At the DD-PBE0 on HSE06 geometries level, a Ru-on-In substitution in c-indium sesquioxide (charge +2, spin 3/2, on the In site with 6 O at a mean 2.18 Å, about S6 symmetry, nucleus: In with 6 O at 2.17 to 2.23 Å, 5.08 Å from the atom with the most spin, mean of 6 alike) shows an e²Qq/h of ¹¹⁵In of 157 MHz and a spin density integrated over the atom's Voronoi cell of 0.000 electrons.